Computed values

[TASK on r²SCAN geometries] bulk Si (Fd-3m) containing Mn_Si defects at a site fraction of 1.56% (7.7×10²⁰ cm⁻³), periodic array of neutral dopants, at the undoped r2SCAN lattice, site symmetry -43m, no spin-orbit coupling (remark: not checked against measurements; its carriers are neither clearly free nor bound; the valence band edge is ill-defined): mean energy of the minority-spin Mn d level in the conduction band relative to the VBM = 2.13 eV, minority-spin Mn d conduction-band level bottom above the VBM = 1.54 eV, E_top(Mn d, minority spin, in CB) − E_VBM = 2.76 eV, occupancy of the minority-spin Mn d resonance in the conduction band = 0.0 %, Mn weight of the minority-spin Mn d level in the CB = 45 %
[DFT-HSE06] low quartz (SiO₂), complex of Zr substituting for Si and Hf substituting for Si, charge -1, spin 1/2, about C1 symmetry, nucleus: Si with 4 O at 1.58 to 1.63 Å, 5.16 Å from the atom with the most spin (remark: a lower, rearranged state exists; the isotropic part lacks core polarization): Si-29 contact hyperfine constant = -10.6 MHz, anisotropic part b of the silicon-29 hyperfine interaction (where A∥ = a + 2b) = -0.73 MHz
[r²SCAN+rVV10//rev-vdW-DF2] the reaction Hf(CH3O)(MeCp)2(NH3)* → Hf(CH3O)(MeCp)2* + NH3* on Hf/N-terminated HfN(100) (remark: this method puts whole depositions too far uphill): reaction energy at infinite separation of the adsorbed species = -0.78 eV
[r²SCAN+rVV10] triclinic ordered GeSe₀.₂₅S₀.₇₅ in P1̄, Ta interstitial, an ordered alloy (remark: the spin is unsure; a lower state may be missing): number of unpaired spins in charge state +5 = 0.0, number of unpaired spins in charge state +4 = 1, number of unpaired spins in charge state +3 = 2, number of unpaired spins in charge state +1 = 0.0, number of unpaired spins in charge state -1 = 2, number of unpaired spins in charge state -2 = 1
[HSE06-D3(BJ)//r²SCAN+rVV10] otherwise uncovered AlN(101̄0), reaction GaCl2* + H* → GaCl* + HCl(g) (elimination from an adsorbed fragment; the group's Cl leaves with the other site's H) at two bonded surface atoms (Al-H and N-GaCl2), 1.23 nm² cell (remark: not checked against measurements; the surface rearranged as it relaxed): reaction energy ΔE with the products at infinite separation = 1.19 eV
[PBEsol on r²SCAN geometries] BN, B knock-on, hexagonal BN structure, bonded to 3 N, 192-atom cell at 0 K, at r2SCAN+rVV10's lattice, kicked along [0.37 -1 0.63 0.62], 58° from pointing at a bonded neighbour, on a line that passes 0.6 Å from the N atom 4.1 Å ahead, one trajectory after a recoil of 39.1 eV (remark: not checked against measurements): maximum potential energy along the trajectory relative to the perfect crystal = 29.58 eV
[DFT-PBEsol] cubic CdTe in F4̄3m, in shear on (110) along [1-10], other stresses relaxed: true shear stress at a shear strain of 42% = 2.26 GPa, true shear stress at a shear strain of 45.5% = 2.39 GPa
[PW6B95-D3(BJ)//ωB97X-D3(BJ)] gas-phase addition reaction Rh[MeC(NMe)2](CO)₂ + H₂S → RhH[MeC(NMe)2](SH)(CO)₂, Me-amd: N,N'-dimethylacetamidinate (remark: the same calculation in ωB97M-V missed its lab check on activation energies): activation enthalpy at 298 K relative to the separated reactants on the singlet surface = 72.4 kJ mol⁻¹
[r²SCAN on PBEsol geometries] cubic Nb in Im3̄m, O in an interstitial site at the mixed dislocation with b = (1/2)⟨111⟩ and a 71° angle between line and Burgers vector, Burgers vector 1/2⟨111⟩, line along ⟨111⟩, glide plane (110), one defect per 8.5 Å of line (remark: this method missed its lab check in other metals): binding energy to the dislocation (positive = attractive) = 0.13 eV
[r²SCAN on HSE06 geometries] wurtzite GaN in P6₃mc, complex of a Be interstitial and Fe substituting for Ga, charge +1, spin 2, about Cs symmetry, nucleus: Ga with 4 N at 1.94 to 1.95 Å, 2.9 Å from the atom with the most spin: ⁶⁹Ga quadrupole coupling constant = -4.98 MHz, site spin magnetisation (Voronoi-cell integration) = 0.010 electrons
[r²SCAN-D4//ωB97X-D3(BJ)] gas-phase dissociative ionization e⁻ + Hf(NMe2)2(OH) → Hf(NMe2)(OH) + NMe2⁺ (rearranged) + 2 e⁻ (remark: not checked against measurements): thermochemical onset at 0 K = 9.99 eV
[rev-vdW-DF2] the reaction Al(Me-amd)* → Al* + Me-amd* on Cu(111), Me-amd: N,N'-dimethylacetamidinate (remark: this method missed its lab check; DFT didn't follow the whole path): intrinsic activation energy of the surface step, from the adsorbed reactant = 1.51 eV